Simulation summary

formula  case  method  remark  change in adsorption energy relative to the clean surface (positive = weaker binding) [eV]
(CH₃)₃CN adsorbed on Mo(110) already carrying 9.1 O adatoms per square nanometre  1.75 nm² of surface per periodic cell  RPBE//rev-vdW-DF2  the same calculation in rev-vdW-DF2 missed its lab check on clean surfaces; the clean surface's cell may differ in width  0.60
SiHCl₂_ad on the Si termination of tetragonal MoSi₂(112) already bearing O adatoms at an areal density of 12.1 nm⁻²  1.24 nm² of surface per periodic cell  optB88-vdW//rev-vdW-DF2  the same calculation in rev-vdW-DF2 missed its lab check on clean surfaces; the surface itself rearranges; an adsorbed state may be short-lived; the layer has a lower arrangement that the search missed; may include a further rebuilding of the surface  0.63
SiH₃ on Ru(0001) in the presence of preadsorbed acac (2.5 ligands/nm²)  1.59 nm² cell, acac: acetylacetonate  rev-vdW-DF2  this method missed its lab check on clean surfaces; the clean surface's cell may differ in width  0.39
atomic O adsorbed on Rh(111) precovered with 1.9 (Cp) per nm²  1.57 nm² cell  r2SCAN+rVV10//rev-vdW-DF2  the same calculation in rev-vdW-DF2 missed its lab check on clean surfaces; the slab's lower magnetic state isn't used; the clean surface's cell may differ in width  -0.01
C2H4 adsorbed on Al/Ni-terminated NiAl(110) precovered with 6.4 Al(CH3) per nm²  0.94 nm² cell  RPBE//rev-vdW-DF2  the same calculation in rev-vdW-DF2 missed its lab check on clean surfaces; it binds differently on the clean surface  -0.04
O₂ adsorbed on the MeCp-precovered Ir(111) surface (1.2 MeCp/nm²)  1.61 nm² of surface per periodic cell  r2SCAN+rVV10//rev-vdW-DF2  the same calculation in rev-vdW-DF2 missed its lab check on clean surfaces; the clean surface's cell may differ in width  -0.15
AlI₃ adsorbed on the mixed aluminum/iridium-terminated (110) face of IrAl already covered with 7.8 chlorine atoms per square nanometer  1.02 nm² of surface per periodic cell  r2SCAN+rVV10//rev-vdW-DF2  the same calculation in rev-vdW-DF2 missed its lab check on clean surfaces; the layer rearranges into a higher form than its reference, and a lower one may exist; it may split as it lands; it binds differently on the clean surface  2.65
Co(tmeda)Cl2 adsorbed on Co/Si-terminated CoSi(100) precovered with 14.1 Si per nm²  1.56 nm² cell, tmeda: tetramethylethylenediamine  optB88-vdW//rev-vdW-DF2  the same calculation in rev-vdW-DF2 missed its lab check on clean surfaces; the surface itself rearranges; an adsorbed state may be short-lived; it binds differently on the clean surface  1.38
Si2H6 adsorbed on Si-terminated C54-TiSi2(111) precovered with 8.8 Br per nm²  1.36 nm² cell  rev-vdW-DF2  this method missed its lab check on clean surfaces; the surface itself rearranges; an adsorbed state may be short-lived; the layer has a lower arrangement that the search missed; may include a further rebuilding of the surface; the layer is metastable; it binds differently on the clean surface  0.26
Cu(hfac)2 adsorbed on Al-terminated θ-CuAl2(001) precovered with 1.1 hfac per nm²  1.83 nm² cell, hfac: hexafluoroacetylacetonate  RPBE//rev-vdW-DF2  the same calculation in rev-vdW-DF2 missed its lab check on clean surfaces; the surface itself rearranges; the layer rearranges into a higher form than its reference, and a lower one may exist; it may split as it lands  1.59
SiHCl2 adsorbed on Ni/Si-terminated NiSi(111) precovered with 1.9 acac per nm²  1.54 nm² cell, acac: acetylacetonate  rev-vdW-DF2  this method missed its lab check on clean surfaces; the clean surface's cell may differ in width  0.12